According to r2SCAN, a substitutional ruthenium dopant (Ru_Ge) in diamond-cubic germanium (neutral) has a separation between the ruthenium atom and each of its 4 nearest germanium atoms of 2.37 Å and a radial force constant kr between Ru and each of its 4 nearest Ge neighbours of 9.8 eV/Å².
According to r2SCAN+rVV10, an isolated MgO(210) slab of 16 cation planes built from the B1 (Fm-3m) phase (2×1 cell, with 4 H2O taken up on each face per 39 Å² cell) (remark: not checked against measurements) has an avg. cation Bader charge, cation layer no. 1 from surface, avg. of both faces of 1.68 e, an avg. cation Bader charge, cation layer no. 2 from surface, avg. of both faces of 1.68 e, an avg. cation Bader charge, cation layer no. 3 from surface, avg. of both faces of 1.67 e, an avg. cation Bader charge, cation layer no. 4 from surface, avg. of both faces of 1.67 e, an avg. cation Bader charge, cation layer no. 5 from surface, avg. of both faces of 1.67 e and an avg. cation Bader charge, cation layer no. 6 from surface, avg. of both faces of 1.67 e.
According to ωB97M-V/SMD//B3LYP-D4 with no outer waters, aqueous [Au(C3H4N2)(OH)] (linear, singlet, ligand bound by 1 ring N, protonated at ring N; ligand, in any protonation state: pyrazole) has a Wiberg bond order of the Au–N(ring) bond of 0.39 and a Wiberg bond index (WBI) between Au and the hydroxo ligand of 0.43.
At the ωB97M-V//ωB97X-D3(BJ) level, dissociative electron capture by gaseous TiH3Cl to give TiH3 + Cl⁻ (remark: not checked against measurements) shows a thermodynamic energy threshold E_thr at 0 K of 0.75 eV.
According to ωB97M-V/C-PCM//B3LYP-D4, Si(OH)3-H oxidation at the Si-H bond (oxidant: AcOOH, solvent: water) (3 further explicit waters, etchant at 1 mol/L, multistep oxidation) (remark: this method missed its lab check; probably too high, as this functional overestimates saddles with a long O-O bond) has a Δ‡G at 25 °C (greatest increase from the reactants or any preceding local minimum) of 111.2 kJ mol⁻¹ and a log10 of the Eyring rate constant per bond (s⁻¹) at 25 °C and 1 M etchant of -6.7.
According to ωB97X-D3(BJ), gaseous RuH2F⁺ (quintet, rearranged, cation of: fluorodihydridoruthenium) has a shortest Ru–H distance of 2.101 Å and a Ru–F interatomic distance of 1.811 Å.
At the one-shot HSE06 on r2SCAN+rVV10 orbitals and geometries level, a free-standing Hf0.5Zr0.5O2 slab (parent phase: monoclinic P21/c, orientation: (010), cation layers: 6) (Hf and Zr in alternate planes, with 1 × (O added as a peroxide) on each face per 27 Å² cell) (remark: this method missed its lab check; the k-mesh can miss a band edge) shows a bulk-referenced ionization potential (average of the two surfaces) of 8.86 eV.
According to r2SCAN + Boltzmann transport with a constant relaxation time, La4C5Cl2 [C2/m] (r2SCAN structure, axes b < c < a) (remark: this method missed its lab check on Hall coefficients for a constant mean free path) has a 295 K ordinary Hall coeff. (low field, avg. over directions, − for electrons, + for holes) of -8.17 ×10⁻¹⁰ m³/C.
According to r2SCAN ΔSCF, an In atom (with a share of the trapped electrons; neighbours O at 2.13, 2.17 and 2.25 Å; nearest metal Zn at 2.64 Å; 1.4 Å from the defect) at an O vacancy (charge 0; the missing O was bonded to 2 In and 2 Zn; nearest metals In at 1.4 Å, Zn at 2.2 Å, Zn at 2.6 Å, Zn at 2.6 Å and In at 2.7 Å) in a-InGaZnO (In:Ga:Zn = 5:1:6) (remark: not checked against measurements; a learned potential made the glass) has a ΔBE(In 3d) relative to the In mean in the defect-free film of -0.22 eV.
According to HSE06-D3//r2SCAN+rVV10, AlHMe2 adsorbed on Si(100)-(2×1), with one H on each dimer atom (coverage 0.85 per nm², reacted: 1 of its H on 1 Si, its Al on 1 Si, inserted into a surface bond, and in the surface 1 Si-Si bond opened) (remark: not checked against measurements; counts from the monomer, though the vapour can be largely dimers; other products may be lower) has an energy of reactive adsorption from the gas phase, negative for exothermic adsorption of -0.95 eV.
According to ωB97M-V/SMD//B3LYP-D4, the aqueous cleavage of the Si-N bond of SiF3-N(SiH3)2 (a cluster model of silicon nitride) by OH⁻ (3 further explicit waters, etchant at 1 mol/L, associative path) (remark: this method missed its lab check; ωB97M-V's Si-N barriers are far below those from measured etch rates) has a Δ‡G at 25 °C (greatest increase from the reactants or any preceding local minimum) of 85.3 kJ mol⁻¹ and a log10 of the Eyring rate constant per bond (s⁻¹) at 25 °C and 1 M etchant of -2.1.
At the DD-r2SCAN level, sulfur at the oxygen position (S_O) in m-hafnium oxide (on the O site with 3 Hf neighbours at a mean 2.08 Å, net spin 0 μB at charge +6 and 1 μB at charge +5, in a metastable form at charge +6) (remark: it has rearranged away from the named sites; the same atoms are lower as another defect; one charge is never the lowest (negative U); an unsure charge correction; one vibration describes it poorly; such values missed their lab check) shows a HR factor, q = +6, starting at the q = +5 geometry of 59, an effective vibrational quantum ħΩ at charge +6 along the generalized coordinate Q between charge states +6 and +5 of 36 meV, a HR factor, q = +5, starting at the q = +6 geometry of 74 and an effective vibrational quantum ħΩ at charge +5 along the generalized coordinate Q between charge states +6 and +5 of 36 meV.